First-principles data

compound, space group, system, method, wave-like tunneling fraction of the lattice thermal conductivity at 300 K from the Boltzmann transport equation in r2SCAN with the mass of one element altered [%], "Γ_4ph/Γ_total of heat-carrying phonons at 300 K (r2SCAN, BTE, mass of one element changed) [%]", phonon MFP at 50% κ_L accumulation at 300 K from the r2SCAN BTE with the atomic mass of one element modified [nm], "a-axis lattice thermal conductivity κ_lat at 300 K with mass substitution on one element (r2SCAN, phonon BTE) [W m⁻¹ K⁻¹]", "b-axis lattice thermal conductivity at 300 K (BTE, r2SCAN) with the atomic mass of one element changed [W m⁻¹ K⁻¹]", "lattice thermal conductivity along the c axis at 300 K (BTE, r2SCAN, one element's mass modified) [W m⁻¹ K⁻¹]"
RhSnS, P21/c, "temperature: 300, mass of: S, mass: 75.0", "Boltzmann equation in r2SCAN, with S's mass set to 75", 0.99, 3.0, 74.0, 11.83, 11.89, 11.76
ZrCuSiAs-type LaZnAsO, P4/nmm, "temperature: 300, mass of: Zn, mass: 54.9", "Boltzmann equation in r2SCAN, with Zn's mass set to 54.9", 2.27, 7.1, 21.0, 8.28, 8.28, 3.38
Cu2ZnSiTeS3, Cm, "temperature: 300, mass of: Si, mass: 72.6", "Boltzmann equation in r2SCAN, with Si's mass set to 72.6", 1.87, 13.5, 134.3, 7.13, 5.36, 6.37
Mo2SeS3, P21/m, "temperature: 300, mass of: Se, mass: 32.1", "Boltzmann equation in r2SCAN+rVV10, with Se's mass set to 32.1", 0.17, 2.3, 146.7, 80.34, 92.21, 3.09
CaAu2O4, I41/a, "temperature: 300, mass of: Ca, mass: 300.0", "Boltzmann equation in r2SCAN, with Ca's mass set to 300", 2.67, 6.4, 56.8, 7.18, 7.18, 8.47
Sc6WO12, R-3, "temperature: 300, grain: 20, mass of: Sc, mass: 114.8", "Boltzmann equation in r2SCAN, with Sc's mass set to 114.8", 12.79, 9.4, 57.2, 4.41, 4.41, 5.96
Sc3AlO6, R-3, "temperature: 300, mass of: Sc, mass: 175.0", "Boltzmann equation in r2SCAN, with Sc's mass set to 175", 3.84, 2.4, 121.0, 14.07, 14.07, 12.14
ZrSnTe4, Cmc21, "temperature: 300, mass of: Zr, mass: 300.0", "Boltzmann equation in r2SCAN+rVV10, with Zr's mass set to 300", 1.68, 5.5, 35.2, 5.25, 0.77, 1.81
Ca6N3I2Cl, P-3m1, "temperature: 300, grain: 20, mass of: Cl, mass: 79.9", "Boltzmann equation in r2SCAN, with Cl's mass set to 79.9", 4.68, 7.7, 12.1, 4.78, 4.78, 2.14
Zn2GeSe4, I-42m, "temperature: 300, mass of: Zn, mass: 112.4", "Boltzmann equation in r2SCAN, with Zn's mass set to 112.4", 1.10, 10.0, 109.1, 5.19, 5.19, 7.53
GaSbO4, P21/c, "temperature: 300, mass of: Ga, mass: 121.8", "Boltzmann equation in r2SCAN, with Ga's mass set to 121.8", 1.54, 6.1, 39.9, 17.63, 15.27, 19.50
BiWSbO6, C2, "temperature: 300, mass of: Sb, mass: 209.0", "Boltzmann equation in r2SCAN, with Sb's mass set to 209", 17.27, 11.7, 4.9, 1.63, 3.12, 3.64
AlTaO4, C2/m, "temperature: 300, mass of: Al, mass: 92.9", "Boltzmann equation in r2SCAN, with Al's mass set to 92.9", 2.21, 3.1, 94.2, 12.80, 17.72, 13.87
Sr6CdZr(BO3)6, R-3, "temperature: 300, mass of: Cd, mass: 28.0", "Boltzmann equation in r2SCAN, with Cd's mass set to 28", 34.22, 12.6, 11.0, 1.29, 1.29, 1.69
MgBe2Te3, Cc, "temperature: 300, mass of: Te, mass: 27.5", "Boltzmann equation in r2SCAN, with Te's mass set to 27.5", 1.05, 7.2, 151.7, 17.93, 16.74, 17.40
9R perovskite BaSiO3, -, "temperature: 300, mass of: Si, mass: 72.6", "Boltzmann equation in r2SCAN, with Si's mass set to 72.6", 14.58, 6.8, 19.6, 2.95, 2.95, 4.00
wurtzite-stannite Cu2CdSiS4, -, "temperature: 300, mass of: Si, mass: 72.6", "Boltzmann equation in r2SCAN, with Si's mass set to 72.6", 3.14, 13.6, 140.2, 4.32, 3.48, 4.55
Y3ScS6, R3, "temperature: 300, mass of: Sc, mass: 114.8", "Boltzmann equation in r2SCAN, with Sc's mass set to 114.8", 4.00, 5.0, 64.1, 4.30, 4.30, 5.13
Hg3BeTe4, P-43m, "temperature: 300, mass of: Hg, mass: 112.4", "Boltzmann equation in r2SCAN+rVV10, with Hg's mass set to 112.4", 15.32, 33.9, 11.5, 0.95, 0.95, 0.95
Mg2CdO3, P-3m1, "temperature: 300, mass of: Cd, mass: 38.1", "Boltzmann equation in r2SCAN, with Cd's mass set to 38.1", 2.87, 8.7, 15.7, 16.68, 16.68, 16.03
CdGeAsP, I212121, "temperature: 300, mass of: P, mass: 74.9", "Boltzmann equation in r2SCAN, with P's mass set to 74.9", 1.17, 11.7, 272.8, 8.14, 8.35, 8.30
ordered Mg0.8Zn0.2Se, Cmc21, "temperature: 300, mass of: Zn, mass: 138.0", "Boltzmann equation in r2SCAN, with Zn's mass set to 138", 2.30, 12.3, 149.6, 5.80, 6.70, 9.37
HgAl2Te4, I-4, "temperature: 300, mass of: Hg, mass: 112.4", "Boltzmann equation in r2SCAN+rVV10, with Hg's mass set to 112.4", 2.00, 14.0, 77.5, 2.46, 2.46, 2.45
iridarsenite (IrAs2), -, "temperature: 300, mass of: Ir, mass: 74.9", "Boltzmann equation in r2SCAN, with Ir's mass set to 74.9", 0.25, 4.2, 105.3, 38.72, 43.88, 42.16